Within r2SCAN meta-GGA, monoclinic Hf3O8Sn in P2 is found to have a modulus of rigidity of 82.2 GPa, a Young's modulus of 216 GPa, a Poisson's coefficient ν of 0.31, a crystallographic density Dx of 8.90 g cm⁻³, a bulk modulus of 186 GPa and a universal elastic anisotropy index of 0.67.

CaLa2RhO6 in P21/c was studied in r2SCAN meta-GGA, where its modulus of rigidity equals 59.2 GPa, its Young's modulus equals 157 GPa, its Poisson's coefficient ν equals 0.33, its crystallographic density Dx equals 6.29 g cm⁻³, its bulk modulus equals 149 GPa and its universal elastic anisotropy index equals 0.50.

Nb2Au in Fmmm was studied in r2SCAN meta-GGA, where its modulus of rigidity equals 50.2 GPa, its Young's modulus equals 138 GPa, its Poisson's coefficient ν equals 0.37, its crystallographic density Dx equals 12 g cm⁻³, its bulk modulus equals 179 GPa and its universal elastic anisotropy index equals 1.4.

trigonal AsPt in P-3m1 was studied in r2SCAN meta-GGA, where its modulus of rigidity equals 33.4 GPa, its Young's modulus equals 92.5 GPa, its Poisson's coefficient ν equals 0.38, its crystallographic density Dx equals 11.6 g cm⁻³, its bulk modulus equals 131 GPa and its universal elastic anisotropy index equals 1.3.

Within r2SCAN meta-GGA, tetragonal AgAl5Ni4 in P4/mmm is found to have a modulus of rigidity of 71.5 GPa, a Young's modulus of 186 GPa, a Poisson's coefficient ν of 0.30, a crystallographic density Dx of 6.29 g cm⁻³, a bulk modulus of 154 GPa and a universal elastic anisotropy index of 1.3.

tetragonal CuTaZn in I4mm was studied in r2SCAN meta-GGA, where its modulus of rigidity equals 74.5 GPa, its Young's modulus equals 194 GPa, its Poisson's coefficient ν equals 0.30, its crystallographic density Dx equals 12 g cm⁻³, its bulk modulus equals 164 GPa and its universal elastic anisotropy index equals 0.93.

Within r2SCAN+U, monoclinic KMoO7P2 in P21/c is found to have a modulus of rigidity of 34.8 GPa, a Young's modulus of 85.4 GPa, a Poisson's coefficient ν of 0.23, a crystallographic density Dx of 3.30 g cm⁻³, a bulk modulus of 50.5 GPa and a universal elastic anisotropy index of 1.7.

Within r2SCAN+U, monoclinic Mn3Ni2O8 in C2/m is found to have a modulus of rigidity of 80.8 GPa, a Young's modulus of 207 GPa, a Poisson's coefficient ν of 0.28, a crystallographic density Dx of 5.26 g cm⁻³, a bulk modulus of 146 GPa and a universal elastic anisotropy index of 1.2.

L21 Ag2InY was studied in r2SCAN meta-GGA, where its modulus of rigidity equals 26.8 GPa, its Young's modulus equals 72.9 GPa, its Poisson's coefficient ν equals 0.36, its crystallographic density Dx equals 8.29 g cm⁻³, its bulk modulus equals 85.5 GPa and its universal elastic anisotropy index equals 2.3.

Within r2SCAN meta-GGA, tetragonal FePZr in P4/nmm is found to have a modulus of rigidity of 97.3 GPa, a Young's modulus of 244 GPa, a Poisson's coefficient ν of 0.26, a crystallographic density Dx of 6.67 g cm⁻³, a bulk modulus of 166 GPa and a universal elastic anisotropy index of 0.66.

Within r2SCAN meta-GGA, monoclinic CaSnSr in P21/m is found to have a modulus of rigidity of 22.5 GPa, a Young's modulus of 54.7 GPa, a Poisson's coefficient ν of 0.22, a crystallographic density Dx of 3.87 g cm⁻³, a bulk modulus of 32.2 GPa and a universal elastic anisotropy index of 0.12.

Within r2SCAN meta-GGA, rhombohedral AgHg3O6Sb in R-3c is found to have a modulus of rigidity of 24.4 GPa, a Young's modulus of 63.2 GPa, a Poisson's coefficient ν of 0.29, a crystallographic density Dx of 9.08 g cm⁻³, a bulk modulus of 50.7 GPa and a universal elastic anisotropy index of 0.26.